First-principles data

When a neutral N monovacancy (next to 3 Sc and 3 Y) in Y2Sc5InN8 in #12 (periodic cell with 32 atoms) is calculated with r2SCAN, the average displacement of first-nearest-neighbor atoms away from the defect site is 0.078 angstrom and the largest host-atom relaxation distance is 0.121 angstrom.
We ran WC on a neutral Ta vacancy in TaNb3VN5 in Amm2 (50-atom cell, from the pure elements) (remark: doubtful: it includes the strain energy of another functional's geometry) and found that its formation energy E_f is 3.75 eV.
We ran r2SCAN on Ca4Ag16BiSb3 in P-43m and found that its calculated band gap E_g is 0.00 eV.
When a substitutional Al impurity at the Ge site in La2Ni2GeAs in #187 (1 of 4 replaced) is calculated with r2SCAN, the substitutional energy is 1.30 eV.
When a substitutional N impurity at the O site (next to 2 Bi and 1 In) in InBiO4 in #13 (1 of 16 replaced) is calculated with HSE06, the calculated maximum gap around the Fermi energy is 0.831 eV, the calculated energy separation between the highest filled and lowest empty states is 0.831 eV, the total spin magnetic moment of the cell is 1 μB and the highest spin magnetic moment among all atomic sites is 0.857 μB.
When CsAgS3(100) in #15 (11.2 Å slab) is calculated with HSE06, the ionisation energy is 5.30 eV.
When a slab model of the (101) surface of YNi2Cu4 (thickness t ≈ 8 Å (ordered-cell indices), Pd substitution at the outermost Cu sites) is calculated with r2SCAN (remark: doubtful), the DOS near E_F (about ±0.2 eV) is 0.774 states/eV per atom.
When CaAuBi in #36 is calculated with HSEsol (remark: doubtful: the average over energy may be far from the value at the Fermi level itself, and can even change the other way), the DOS near E_F (about ±0.4 eV) is 0.112 states/eV per atom.
We ran HSE06 on Cs2HgBr(001) in #63 (7.7 Å slab) (remark: doubtful) and found that its DOS near E_F (about ±0.2 eV) is 0.302 states/eV per atom.
When Hf2IrRhAs2 in #115 is calculated with LDA, the volume per atom is 18.0 Å³ per atom.
When TiAuAl in #216 is calculated with PBEsol, the bulk modulus B_0 is 130 GPa.
When BaPt2Al2(100) in #129 (4.4 Å slab) is calculated with PBEsol, the DOS near E_F (about ±0.2 eV) is 0.411 states/eV per atom.
We ran TM on a substitutional Al impurity at the B site in CuBS2 in #122 (1 of 10 replaced) (remark: doubtful: it includes the strain energy of another functional's geometry) and found that its substitutional energy is -1.30 eV.
When a neutral Pt monovacancy (site 2 of 4) in Zr2Pt9Sn in #123 (periodic cell with 24 atoms) is calculated with GAM, the DOS near E_F (about ±0.4 eV) is 0.246 states/eV per atom.
We ran PBEsol on the (110) surface of YIrGe in Pnma (3.6 Å film) and found that its workfunction is 3.64 eV.
When neutral Po on the Zn site in zinc-blende ZnPo (periodic cell with 32 atoms) is calculated with r2SCAN, the average displacement of first-nearest-neighbor atoms away from the defect site is 0.411 angstrom and the largest host-atom relaxation distance is 0.411 angstrom.